Sn2Ge3S2Te3 (Cm), -2.4% uniaxial strain along [010], other dimensions held; DFT-PBEsol; strain energy: 4.933 meV atom⁻¹; uniaxial tensile stress (negative in compression): -2.538 GPa
trigonal HfSnSSe3 (P3m1), biaxially strained by +1% in the (0001) plane; MACE-MPA-0+D3(BJ) (machine-learned potential); strain energy: 1.962 meV atom⁻¹; average in-plane normal stress (+ tensile, − compressive): 1.250 GPa
monoclinic Fe9CoPt2 (P2/m), sheared by +2.4% between the [001] and [010] axes; PET-OMat-S (machine-learned potential); strain energy: 2.012 meV atom⁻¹; shear stress τ: 2.129 GPa
tetragonal NaLaHfSnO6 (I-4), uniaxially strained by +1.6% along [110]; PET-OMAD-S (machine-learned potential); strain energy: 2.057 meV atom⁻¹; uniaxial tensile stress (negative in compression): 2.972 GPa
cubic KTaO3 (Pm-3m), under biaxial strain of +2% in the (001) plane, other dimensions fixed; rSCAN; strain energy: 15.59 meV atom⁻¹; average in-plane normal stress (+ tensile, − compressive): 9.725 GPa
TiO2-II (Pbcn), uniaxially strained by +0.5% along [001]; MACE-MPA-0 (machine-learned potential); strain energy: 0.206 meV atom⁻¹; uniaxial tensile stress (negative in compression): 1.223 GPa
hexagonal TiMoS4 (P-6m2), uniaxially strained by -0.75% along [1-100]; PBE+D3(BJ); strain energy: 0.555 meV atom⁻¹; uniaxial tensile stress (negative in compression): -1.203 GPa
orthorhombic HfGe3O8 (Cmmm), biaxially strained by -3.6% in the (001) plane; PET-MAD-S 1.6 (machine-learned potential); strain energy: 34.69 meV atom⁻¹; average in-plane normal stress (+ tensile, − compressive): -16.14 GPa
cubic Mg3ZnO4 (Pm-3m), biaxially strained by -0.8% in the (001) plane; DFT (LDA); strain energy: 1.256 meV atom⁻¹; average in-plane normal stress (+ tensile, − compressive): -2.760 GPa
B1 LaAs, biaxially strained by -1.2% in the (001) plane; CHGNet 0.3.0 (machine-learned potential); strain energy: 1.958 meV atom⁻¹; average in-plane normal stress (+ tensile, − compressive): -0.957 GPa
BaNi2PAs (P4mm), +1.6% uniaxial strain along [110], other dimensions held; MACE-MPA-0 (machine-learned potential); strain energy: 1.810 meV atom⁻¹; uniaxial tensile stress (negative in compression): 1.846 GPa
4H-Cu (P63/mmc), uniaxially strained by +1% along [11-20]; EAM (force field); strain energy: 0.432 meV atom⁻¹; uniaxial tensile stress (negative in compression): 1.152 GPa